DFT results

reaction [GeCl<sub>4</sub>(OH)(H<sub>2</sub>O)]⁻ (octahedral, singlet) → [GeCl<sub>4</sub>(OH)]⁻ (trigonal bipyramidal, singlet) in water, balancing H2O in the liquid state by PBE0-D3(BJ)/SMD//B3LYP-D4 with no outer waters (remark: not checked against measurements) => Gibbs energy change under standard-state conditions at 25 °C -27.0 kJ mol⁻¹
aqueous conversion of [B(HO2)(OH)3]⁻ (tetrahedral, singlet, ligand bound by 1 O, protonated at O) to [B(O2)(OH)2]⁻ (tetrahedral, singlet, ligand bound by 2 O), balanced by liquid water; ligand, in any protonation state: peroxide by LC-ωPBE-D3(BJ)/SMD//B3LYP-D4 with no outer waters (remark: not checked against measurements) => Gibbs energy change under standard-state conditions at 25 °C 15.2 kJ mol⁻¹
aqueous conversion of [Hg(C2H3N3)(H2O)5]²⁺ (octahedral, singlet, ligand bound by 1 ring N, protonated at ring N) to [Hg(C2H3N3)(H2O)3]²⁺ (tetrahedral, singlet, ligand bound by 1 ring N, protonated at ring N), balanced by liquid water; ligand, in any protonation state: 1,2,4-triazole by LC-ωPBE-D3(BJ)/SMD//B3LYP-D4 with no outer waters (remark: not checked against measurements) => Gibbs energy change under standard-state conditions at 25 °C -11.8 kJ mol⁻¹
aqueous conversion of [Co(H3SiO4)(OH)(H2O)4] (octahedral, quartet, ligand bound by 1 O, protonated at O ×3) to [Co(H3SiO4)(OH)(H2O)3] (trigonal bipyramidal, quartet, ligand bound by 1 O, protonated at O ×3), balanced by liquid water; ligand, in any protonation state: silicate by LC-ωPBE-D3(BJ)/SMD//B3LYP-D4 with no outer waters (remark: not checked against measurements) => Gibbs energy change under standard-state conditions at 25 °C -2.4 kJ mol⁻¹